DFT results

r²SCAN predicts that tetragonal Au4 Pt1 in I4/m, No. 87 has a cell length a of 6.437 Å, a lattice parameter c of 4.107 Å, a ρ_calc of 19.19 g/cc, an average nearest-neighbour interatomic distance of 2.869 Å, a shortest Pt–neighbor distance in the first coordination shell of 2.875 Å and a longest Pt–neighbour distance in the first coordination sphere of 2.886 Å.